Calculated properties

[SOGGA] BaSr5TiO8 (space group Immm), distant pair: interaction energy of the pair (negative for attraction) = -0.051 eV
[r2SCAN+rVV10] NiSe6F2 (space group C2/m) (remark: doubtful: it includes the strain energy of another functional's geometry): formation energy = -0.56 eV/atom
[DFT (r2SCAN)] Ru6Pt (space group C2/m), (100) surface, 4.4 Å film: density of states within about 0.2 eV of the Fermi level = 1.512 states/eV per atom
[PET-MAD-S 1.6 (machine-learned potential)] Mg2InBi (space group P4/mmm), Bi-site As (As_Bi), 1/8 substitution: substitution energy = -0.16 eV
[hybrid DFT (HSE06)] SeO3 (space group P6322): theoretical band gap = 0.29 eV
[DFT (LDA)] Ga4Al4N7As (space group Cm), neutral O interstitial, 32-atom cell, from the pure elements (remark: doubtful: it includes the strain energy of another functional's geometry): formation energy = -1.40 eV
[HISS] (0 1 0)-oriented CaAgGe2 surface (space group P21/m), 4.2 Å slab: theoretical band gap = 0.00 eV
[DFT (r2SCAN)] CaMg2Cu2 (space group C2/m): volume = 21.3 Å³/atom
[DFT (r2SCAN)] FeCu4Pd4 (space group I4/mmm): volume = 13.2 Å³/atom
[hybrid DFT (HSE06)] KAgC2 (space group P4/mmm): theoretical band gap = 3.42 eV
[AM05] CaZn2GaSi (space group I-4m2), Au substituting for Ga, 1 in 5: density of states within about 0.4 eV of the Fermi level = 0.278 states/eV per atom
[DFT (LDA)] (11-20)-oriented Zr2In surface (space group P63/mmc), 10.0 Å slab (remark: doubtful: it includes the strain energy of another functional's geometry): surface energy = 1.68 J/m2
[HSE12] (10-10)-oriented Ca3Pd2Ga3Ge surface (space group P-62m), 18.8 Å slab: density of states within about 0.2 eV of the Fermi level = 0.265 states/eV per atom
[PET-OMat-S (machine-learned potential)] InAlGa2As2Sb2 (space group Cm): bulk modulus = 49 GPa
[DFT (PBEsol)] ZrTiGe2O8 (space group Cm), neutral Ge vacancy defect (Vac_Ge) (6-fold site), calculated in a cell of 36 atoms: net spin moment of the cell = 4 μB
[hybrid DFT (HSE06)] BaAu3Si (space group I4mm), Au-site Zn (Zn_Au) (9-fold site), 1/15 substitution: substitution energy = 0.25 eV
[PET-OMat-S (machine-learned potential)] CrIr3 (space group Pm-3m): formation energy = -0.21 eV/atom
[SOGGA11] Y2PtZn5 (space group P21/m): density of states within about 0.4 eV of the Fermi level = 0.494 states/eV per atom
[hybrid DFT (HSE06)] Rb2LiAs (space group Cmcm), (010) surface, 16.4 Å film: ionization potential = 2.45 eV
[hybrid DFT (HSE06)] (1 0 0)-oriented ordered Cd0.6Hg0.4S surface (space group Imm2), 8.3 Å slab: ionization potential = 6.43 eV
[rev-vdW-DF2] Hf3VTe8 (space group R-3m), sheet, 2 layers: work function = 5.07 eV
[r2SCAN+rVV10+SOC] La6AuGa (space group C2/m), Ga-site Zn (Zn_Ga), 1/4 substitution (remark: doubtful: it includes the strain energy of another functional's geometry): substitution energy = 0.77 eV
[SevenNet-0 (machine-learned potential)] SrCu (space group Pnma), neutral native Sr interstitial (Sr_i), supercell of 32 atoms, under strontium-rich conditions: formation energy = 1.80 eV
[DFT (PBEsol)] (1 0 0)-oriented U2SbN2 surface (space group I4/mmm), 7.6 Å slab: work function = 3.61 eV